Calculated properties

Sc4SiGeO10 (I-4m2), +4.5% shear strain between [110] and [001] by DFT-PBEsol => theoretical lowest direct bandgap 2.705 eV
Hg₃Cd₄S₆Se (R3m, No. 160) by WC (remark: doubtful: the gap is so narrow that the bands may be crossed or inverted) => theoretical lowest direct bandgap 0.128 eV
C4H12Br6O4Ta2 (P-1), -3% biaxial strain in the (001) plane by HSE06+D3 => theoretical lowest direct bandgap 3.642 eV, E_strain 2.692 meV per atom, average in-plane stress (tensile positive) -0.873 GPa
Zr₂HfSSe₅ (P3m1, No. 156) by HSE12 => theoretical lowest direct bandgap 1.982 eV
SnO₂ (tin oxide) (I4/m, No. 87) by DFT-HSE06 => theoretical lowest direct bandgap 3.804 eV [experimental value: SnO2 (rutile, P42/mnm): band gap 3.6 eV (direct, low temperature)]
Pb₂TiSnO₆ (lead titanium tin oxide) (P4/mmm, No. 123) by r2SCAN+SOC => theoretical lowest direct bandgap 2.188 eV
NaAg₂AlBr₆ (sodium silver aluminum bromide) (Fm-3m, No. 225) by r2SCANh => theoretical lowest direct bandgap 2.074 eV
Sn₃TiS₆Se₂ (C2, No. 5), biaxially strained by +1.6% in the (100) plane by HSE03 => theoretical lowest direct bandgap 0.842 eV